First-principles data

Calculations on interstitial H (charge +1; 7.3 Å into the Ge from the interface; nearest its centre are H at 0.0 Å, Ge at 1.7 Å and Ge at 1.7 Å) in a stack of GeO$_2$/Ge(001) interface with PBEsol on HSE06 geometries (remark: atoms' shifts narrowly missed their lab check; one small model of the interface) yield an initial-state Ge 2p binding-energy shift caused by the defect (mean over 2 atoms 4.2 Å from the defect's centre) of 0.22 eV and an initial-state Ge 2p binding-energy shift caused by the defect (one atom 4.3 Å from the defect's centre) of 0.22 eV.

With r²SCAN+rVV10, we obtain for Ta(NMe2)5 adsorbed on bare hexagonal La2O3(0001) (molecularly adsorbed at 0.83 per nm²) a deformation energy of the surface of 1.48 eV, a deformation energy of the adsorbate of 2.81 eV, an interaction energy of the deformed adsorbate and surface of -5.65 eV and a nonlocal dispersion term of the adsorption energy of -1.13 eV.

With PBE0-D3(BJ)//ωB97X-D3(BJ), we obtain for the gas-phase protolysis Ni(tmeda)ClF + HF → Ni(tmeda)F2 + HCl (tmeda: tetramethylethylenediamine) (remark: the same calculation in ωB97M-V missed its lab check on transition metals' reaction enthalpies) a reaction enthalpy at 298 K of 64.1 kJ/mol.

Calculations on a lone chlorine adatom on otherwise adsorbate-free β-Si$_3$N$_4$(0001) with r²SCAN+rVV10 (remark: not checked against measurements; a lower site may have been missed; probably depends on the cell's size; the surface is metastable, as it has a lower form; one such structure, met by chance) yield an adsorption energy from the free atom, once it has entered or rearranged the surface of -3.530 eV.

Calculations on Hf(NH2)F2* → Hf(NH)F2* + H* on Hf/N-terminated HfN(100) with rev-vdW-DF2 (remark: this method missed its lab check; the barrier may be too low, as DFT didn't follow the whole path) yield an activation barrier from the adsorbed reactant of 0.81 eV.

With r²SCAN on HSE06 geometries, we obtain for the sulfur–zinc complex (S$_\text{N}$–Zn$_\text{Al}$) in wurtzite AlN (charge +1, spin 1/2, about Cs symmetry, nucleus: S with 3 Al at 2.19 to 2.27 Å and 1 Zn at 2.23 Å, part of the defect, 3.22 Å from the atom with the most spin) (remark: the isotropic part lacks core polarization) an isotropic ³³S hyperfine coupling a of 2.75 MHz and an axial ³³S hyperfine coupling b (A∥ = a + 2b) of 4.54 MHz.

With r²SCAN with semicore states, we obtain for an O atom (bonded to 2 Ga and 2 Zn at 1.88 to 2.16 Å) in Ga-Zn-O in the amorphous phase (Ga:Zn at. ratio 1:1) (quenched sample no. 3, free of defects) (remark: such values missed their lab check; a learned potential made the glass) a quadrupole coupling C_Q of ¹⁷O of 2.03 MHz.

Calculations on an O atom (bonded to 3 In and 1 Zn; to 2 In and 2 Zn without the defect; 3.73 Å from the defect) at an O vacancy (charge +2; the missing O was bonded to 1 In, 1 Ga and 1 Zn; nearest metals Ga at 1.8 Å, Zn at 2.1 Å, In at 2.4 Å, Zn at 3.3 Å and In at 3.4 Å) in amorphous In-Ga-Zn oxide (In:Ga:Zn = 5:1:3) with HSE06 on r²SCAN geometries (remark: such values missed their lab check; a learned potential made the glass) yield a quadrupole coupling C_Q of ¹⁷O of -1.90 MHz.

Calculations on a free-standing (100) film of 6 cation layers cut from α-PbO2-type (Pbcn) TiO2 (indexed on a 4.5 × 5.5 × 4.9 Å cell, with 1 HF taken up on each face per 27 Å² cell) with r²SCAN+rVV10 (remark: not checked against measurements) yield an effective coordination number in cation layer 1 (counted from the surface, mean of both faces) of 4.8, an effective coordination number in cation layer 2 (counted from the surface, mean of both faces) of 5.7 and an effective coordination number in cation layer 3 (counted from the surface, mean of both faces) of 5.6.

Calculations on Sb at the Σ3 (110) twist grain boundary in bcc Mo (substituting for Mo 1.2 Å from the boundary plane, one solute atom per 0.84 nm²) with r²SCAN (remark: this method missed its lab check) yield a segregation energy from a substitutional site in bulk Mo (negative if bound) of -0.20 eV.

With r²SCAN ΔSCF, we obtain for an In atom (neighbours O at 2.12, 2.15, 2.19, 2.20, 2.22 and 2.26 Å; nearest metal Zn at 2.89 Å) in In-Zn-O in the amorphous phase (In:Zn at. ratio 5:1) (quenched sample no. 7, free of defects) (remark: not checked against measurements; a learned potential made the glass) a core-level In 3d binding-energy shift (relative to its element's mean in the defect-free film) of -0.31 eV.

Calculations on gaseous Ni(OH)(hfac)⁻ (anion of: (hexafluoroacetylacetonato)(hydroxo)nickel) with ωB97M-V//ωB97X-D3(BJ) yield a ground-state spin multiplicity of 2.

With r²SCAN+rVV10, we obtain for non-polar orthorhombic (Pbcn) HfO2 with Mg on 3.12% of the cation sites, compensating vacancies on 1.56% of the O sites and uncompensated vacancies on 1.56% of the O sites (stress-free, one quasi-random Hf31MgO62 cell) a mean Bader charge of Mg of 1.76 e, a mean Bader charge of Hf of 2.69 e and a mean Bader charge of O of -1.38 e.

With rev-vdW-DF2//r²SCAN+rVV10, we obtain for the etch step SOCl2(g) → Cl (on 2 Ga) + SOCl (on 1 Ga and 1 O) (SOCl2 breaking its S-Cl bond) on β-Ga$_2$O$_3$(010) surface without terminating groups (simulation box with 1.37 nm² in-plane area) (remark: not checked against measurements; the surface is metastable, as it has a lower form) an adsorption energy before reaction (negative if bound) of -1.16 eV and a reaction energy (from the separated reactants to the product) of -2.66 eV.

Calculations on a strontium dopant on a gallium site (Sr$_\text{Ga}$) in CuAu-I Ga$_{0.5}$Al$_{0.5}$As (alloy with ordered site occupancies) with r²SCAN yield a distance from the Sr atom to its nearest neighbour, As (charge 0) of 2.86 Å, a displacement of the Sr atom from the lattice site (charge 0) of 0.43 Å, a distance from the Sr atom to its nearest neighbour, As (charge -1) of 2.88 Å and a displacement of the Sr atom from the lattice site (charge -1) of 0.48 Å.

Calculations on the recoil ejection of W from the surface of pristine tungsten (100) surface (initial kinetic energy 13.4 eV on the highest W atom (W-W bonds to the surface: 9), velocity 25° from the outward normal at a random open azimuth, 0.80 nm² cell, 0 K, one trajectory) with r²SCAN molecular dynamics yield a force pulling the W back (at 153.09 fs) of 1.70 eV/Å, a force pulling the W back (at 194.86 fs) of 1.11 eV/Å, a force pulling the W back (at 251.62 fs) of 0.56 eV/Å and a force pulling the W back (at 319.02 fs) of 0.26 eV/Å.